Computed values

Ta4W3Ir [Pmmm], Zr substituting for Ta (next to 2 Ir and 6 W), 1 in 16 | r²SCAN | ΔE_sub: 0.47 eV
AuCu2GeTe4 [I-42m, #121], neutral missing Cu atom (VCu), simulation box of 32 atoms | SG4 | density of states N(E) averaged over approximately E_F ± 0.4 eV: 0.503 states/eV per atom
WMoS4 [Pc, #7], nanosheet, 2L | HSE06+D3 | conduction band minimum below the vacuum level: 3.87 eV
Pb6Se5Te [C2/m, #12] | r²SCAN (remark: doubtful) | electron band mass: 0.15 m_0
wurtzite-stannite MgCu2SiS4, substitutional Ti on the Cu site (TiCu), on 1 of 8 sublattice sites | r2SCAN+rVV10 (remark: doubtful: it includes the strain energy of another functional's geometry) | ΔE_sub: 0.74 eV
(11-20)-oriented Mg2YPd4Al surface [R-3m, #166], film thickness 11.3 Å | optB88-vdW | density of states N(E) averaged over approximately E_F ± 0.2 eV: 0.471 states/eV per atom
(110)-oriented MgCN2 surface [I-42d, #122], film thickness 15.8 Å | r²SCAN (remark: doubtful: the cells may differ in a second way, such as a distortion that only some of them made, so their differences needn't come from the stated change) | E_surf: 0.35 J/m^2
(001)-oriented TiO2 surface [Pnma, #62], film thickness 13.6 Å | WC (remark: doubtful: it includes the strain energy of another functional's geometry) | E_surf: 0.81 J/m^2; vs lab value: TiO2 (rutile, P42/mnm): mean surface energy = 2.2 J/m² (anhydrous surface)
(001)-oriented Cd3O2Cl2 surface [P2_1/c, #14], film thickness 8.9 Å | SevenNet-0 (machine-learned potential) | E_surf: 0.39 J/m^2
Ti3Mo3Ge2Si [P-62m, #189] | PBEsol | elastic stiffness coefficient c33: 272.2 GPa | elastic stiffness coefficient c44: 85.09 GPa | Poisson's ratio (Voigt–Reuss–Hill average): 0.313 | isotropic aggregate V_P: 6.328 km/s | transverse sound velocity v_t of the polycrystalline aggregate: 3.302 km/s | Debye temperature from elastic constants: 444.8 K
Mg4IrNiIn2 [P-6m2, #187] | r²SCAN | length of lattice vector a: 4.561 Å | lattice parameter c: 8.386 Å
(11-20)-oriented CsHgTlCl6 surface [P312, #149], film thickness 13.7 Å | r2SCAN+rVV10 | E_vac − E_VBM: 7.67 eV
CaMg2AsSb [P3m1, #156], neutral Mg self-interstitial (Mg_{i}), simulation box of 45 atoms | r²SCAN | M_tot per cell: 0.000 Bohr magnetons | max. atomic spin moment m_s: 0.000 Bohr magnetons
(100)-oriented NbSiC2 surface [Pmn2_1, #31], film thickness 7.9 Å | PET-OMat-S (machine-learned potential) | E_surf: 1.89 J/m^2
Zr2TiMoC4 [P-1], Si substituting for C (next to 2 Mo, 1 Ti and 3 Zr), 1 in 16 | HSE06 | density of states N(E) averaged over approximately E_F ± 0.4 eV: 0.214 states/eV per atom
Li2RuBr6 [P-31m, #162], nanosheet, 1-layer | r2SCAN+D3(BJ)-ATM | formation enthalpy: -1.12 eV/atom
Sr2Cu3InGe4 [P-4m2], Ga substituting for In, 1 in 4 | PBEsol | density of states N(E) averaged over approximately E_F ± 0.4 eV: 0.316 states/eV per atom
PdSnSe4 [P2/m, #10] | PBEsol+DMFT | largest screened d-shell local moment in the paramagnetic phase: 0.011 Bohr magnetons | maximum instantaneous local moment of a d shell: 0.958 Bohr magnetons | m*/m_band: 1.022
FeCo2 [C2/m, #12] | HSE06 | calculated bandgap energy: 0.00 eV
CrRuFeGe [R3m], In substituting for Ge, 1 in 8 | LDA (remark: doubtful) | M_tot per cell: 0.252 Bohr magnetons | max. atomic spin moment m_s: 1.920 Bohr magnetons
BaAg2Al, (11-20) slab, slab thickness of about 11 Å, indexed in the ordered cell, Ag atoms nearest the surface replaced with Au | HSE06 | workfunction: 3.24 eV
(010)-oriented CaNi2In2 surface [C2/m, #12], film thickness 9.9 Å | HSE12s | workfunction: 3.73 eV
YScIrZn [F-43m, #216] | HSE06 | calculated bandgap energy: 0.00 eV
SrYNi2Ge4 [C2, #5] | r2SCAN+rVV10 | density of states N(E) averaged over approximately E_F ± 0.4 eV: 0.390 states/eV per atom